Q: What does r²SCAN with HSE06 band edges give for the H_i defect in orthorhombic ordered Ga0.2Al0.8P (space group #44) (growth conditions most conducive to defect formation)?
A: The midgap formation energy is 2.02 eV.

Q: What does r²SCAN with HSE06 band edges give for rhombohedral Ca4NiO6 (space group #167) (remark: only lower bounds)?
A: The p-type Fermi-level pinning energy relative to the valence band maximum is 1.14 eV and the n-type Fermi-level limit below the conduction band edge is 0.42 eV.

Task: estimate the PBE0 result for the (Zr_La–Al_La) defect complex in hexagonal lanthanum oxide.
Answer: ε(-1/+1) − Ev 5.06 eV

Q: What does r²SCAN with HSE06 band edges give for Sr vacancy in Sr2(NO3)(OH)3 (space group P-62m) (in equilibrium with the phases into which the crystal would decompose)?
A: The midgap formation energy is 3.42 eV.

Q: What does DFT-r2SCAN give for a random alloy of Ba3V1.3Nb0.7O8 (space group R-3m)?
A: The average V–O bond length is 1.71 Å and the average Nb–O bond length is 1.85 Å.

Q: What does DFT-r2SCAN give for a random alloy of Nb0.733Zr0.267C (space group Fm-3m)?
A: The E_form is -0.74 eV per atom.

Task: estimate the r²SCAN with HSE06 band edges result for the V_O defect in delafossite copper aluminum oxide (space group #166) (remark: further charges may be stable).
Answer: PL band width W(300 K) for electron capture by the +1 state 0.45 eV

Task: estimate the r²SCAN with HSE06 band edges result for the H_i defect in CrVO4-type indium phosphate (space group #63) (growth conditions most conducive to defect formation) (remark: further charges may be stable).
Answer: midgap formation energy 0.14 eV

Task: estimate the r²SCAN+rVV10 with HSE06 band edges result for the Li_Be defect in orthorhombic ZnBeTe2 (space group #31).
Answer: ε(-1/0) − Ev 0.06 eV and Ec − ε(-1/0) 2.56 eV

Task: estimate the r²SCAN+U result for a (21-30)-oriented surface of 2H-barium manganite (space group #194) (outermost layer O, subsurface O, Ba and O, from the bulk band edges).
Answer: electron affinity χ 3.09 eV

Q: What does DFT-HSE06 give for a (010)-oriented surface of triclinic C9H11Cd2NO13 (space group #2) (outermost layer a half-occupied layer of H2O2, subsurface H, from the bulk band edges)?
A: The electron affinity χ is 3.75 eV.

Task: estimate the r²SCAN with HSE06 band edges result for the V_Ir defect in triclinic IrP3O9 (space group #2) (Wyckoff position 1a (0, 0, 0)) (remark: further charges may be stable).
Answer: ε(-3/-2) − Ev 2.64 eV and Ec − ε(-3/-2) 1.59 eV

Task: estimate the r²SCAN with HSE06 band edges result for the N_O defect in orthorhombic KTaP2O6(P2O7) (space group #19) (Wyckoff position 4a (0.01, 0.27, 0.51)).
Answer: ZPL energy for electron capture by the 0 charge state 3.26 eV, reorganisation energy λ for electron capture by a centre of charge 0 1.44 eV, ⟨ħω⟩ (e⁻ capture, initial q = 0) 89 meV, lower bound on the electron–phonon coupling strength (Huang–Rhys S) for electron capture at defect charge 0 16.1, classical ΔEb for nonradiative electron capture at charge 0 0.58 eV and emission peak energy for radiative electron capture in charge state 0 1.83 eV

Q: What does DFT-HSE06 give for the (33-1) surface of Mg2CdSe3 (space group Cc) (ending in Mg2CdSe3 over Mg2CdSe3, from the bulk band edges)?
A: The electron affinity χ is 3.82 eV.

Task: estimate the r²SCAN+rVV10 result for a (0001)-oriented surface of trigonal BiSb2Te3 (space group #164) (outermost layer Te, subsurface Bi).
Answer: work function φ 4.55 eV

Task: estimate the r²SCAN+rVV10 result for monoclinic zinc tungstate (space group #15).
Answer: ionization potential (IP) of the isolated layer 7.94 eV, monolayer EA 3.94 eV, monolayer thickness t (top to bottom atomic plane) 4.42 Å, bulk interlayer spacing 6.19 Å and minimum interatomic separation between neighbouring layers 2.71 Å

Q: What does DFT-HSE06 give for Zr interstitial migration in cubic ordered Si0.5Ge0.5 (space group #216) (ordered zinc-blende, net charge 0, unpaired electrons: 2)?
A: The migration barrier in all three dimensions is 2.16 eV.

Task: estimate the r²SCAN with HSE06 band edges result for N on O's site in Ba7Zr(BO3)6 (space group R-3) (site 18f at 0.04 0.15 0.38, in the growth that favours it most).
Answer: midgap formation energy 1.58 eV

Q: What does DFT-r2SCAN give for a configurationally random alloy of In0.5Y1.5O3 (space group #206)?
A: The E_form is -3.34 eV per atom.

Task: estimate the r²SCAN with HSE06 band edges result for the F_Se defect in orthorhombic PtGeSe (space group #29) (growth conditions most conducive to defect formation) (remark: further charges may be stable).
Answer: formation energy (charge +1, Fermi level at VBM) 0.27 eV and formation energy (charge 0, Fermi level at VBM) 1.12 eV

Q: What does r²SCAN+rVV10 with HSE06 band edges give for a vanadium-for-Pr substitution in cubic NaPrTe2 (space group #227) (growth conditions most conducive to defect formation)?
A: The formation energy (charge +2, Fermi level at VBM) is 1.12 eV, the formation energy (charge +1, Fermi level at VBM) is 0.74 eV, the formation energy (charge 0, Fermi level at VBM) is 0.84 eV and the formation energy (charge -1, Fermi level at VBM) is 1.64 eV.

Task: estimate the r²SCAN with HSE06 band edges result for the Pd_Zn defect in wurtzite zinc oxide (space group #186).
Answer: ZPL for capture of a valence-band hole (initial charge state 0) 1.45 eV, lattice reorganization energy λ (h⁺ capture, initial q = 0) 0.66 eV, mean phonon energy Eph for capture of a hole by the 0 charge state 38 meV, lower limit of the Huang-Rhys parameter for hole capture at q = 0 17.6, classical barrier for nonradiative hole capture in charge state 0 0.23 eV and emission peak energy for radiative hole capture in charge state 0 0.78 eV

Task: estimate the DFT-HSE06 result for the (010) surface of C30H26Cu3N4O10 (space group P-1) (ending in H (out of 4 H) over half a plane of H, C, C, half a plane of H, C, 3 H (out of 4 H) and C, from the bulk band edges).
Answer: VBM depth below vacuum 4.89 eV

Q: What does r²SCAN+U give for a (010)-oriented surface of monoclinic Ca2TaVO6 (space group #14) (outermost layer 2 O, subsurface Ca)?
A: The calculated Eg,surf is 0.88 eV.

Q: What does r²SCAN with HSE06 band edges give for Zr on Nd's site in LiTlNd2Mo4O16 (space group C2/c) (in the growth that favours it most) (remark: further charges may be stable)?
A: The formation energy (charge +1, Fermi level at VBM) is -1.14 eV and the formation energy (charge 0, Fermi level at VBM) is 1.84 eV.

Task: estimate the r²SCAN with HSE06 band edges result for N on Sn's site in Ta2RuPtSn2 (space group I-42d).
Answer: ZPL for capture of a valence-band hole (initial charge state -2) 0.90 eV, lattice reorganization energy λ (h⁺ capture, initial q = -2) 0.10 eV, emission peak energy for radiative hole capture in charge state -2 0.79 eV and emission FWHM at 300 K for hole capture in charge state -2 0.17 eV

Q: What does r²SCAN+rVV10 give for a (110)-oriented surface of monoclinic Ag2HgGeTe3S (space group #8) (outermost layer a half-occupied layer of Te, subsurface Hg, from the bulk band edges)?
A: The electron affinity χ is 4.73 eV.

Q: What does DFT-r2SCAN give for the (101) surface of Ca5Zn3 (space group I4/mcm) (ending in Ca over Ca and Zn and, on the other side, ending in Ca over Zn)?
A: The average surface energy of the two slab faces is 0.70 J/m² and the isotropic part of the mean tensile surface stress is 0.6 N/m.

Q: What does DFT-r2SCAN give for the (110) surface of Cu2BeSnSe4 (space group I-4) (ending in Se over CuSn)?
A: The work function φ is 5.24 eV.

Task: estimate the DFT-r2SCAN result for the (111) surface of Sr2ZrO4 (space group Pbam) (ending in 2 O over SrO).
Answer: specific surface energy 0.89 J/m²

Q: What does DFT-r2SCAN give for orthorhombic Cr3CAs (space group #63)?
A: The minimum Cr–C interatomic distance is 1.97 Å and the minimum Cr–As interatomic distance is 2.50 Å.

Task: estimate the r²SCAN+rVV10 with HSE06 band edges result for the Zr_i defect in perovskite barium zirconium sulfide (space group #62) (growth conditions most conducive to defect formation) (remark: further charges may be stable).
Answer: formation energy (charge +4, Fermi level at VBM) -4.98 eV